## bare a-InGaZnO4 surface, surface O atom (bonded to Ga, and to C of the adsorbate; 0.2 Å below the adsorbate-free surface's top heavy atom) beside intact adsorbed CF2, coverage 0.86 per nm²
r2SCAN+rVV10 results
remark: one small patch, and a learned potential made the glass; at best metastable, as a reacted form is lower; a bond of the surface opens
bond distance R(O–Ga): 1.82 Å
substrate–adsorbate bond distance d(O–C): 1.35 Å

## GaAs (110) face with all top gallium sites singly occupied by OH and all top arsenic sites singly occupied by hydrogen, surface O atom (bonded to Ga, and to Si of the adsorbate; 0.1 Å below the adsorbate-free surface's top heavy atom) beside the adsorbed product of the step O-H* + SiMe3(NMe2) → O-SiMe3* + HNMe2, coverage 0.74 per nm²
r2SCAN+rVV10 results
remark: the surface is metastable, as it has a lower form; the product may have lower forms
bond distance R(O–Ga): 1.80 Å
substrate–adsorbate bond distance d(O–Si): 1.64 Å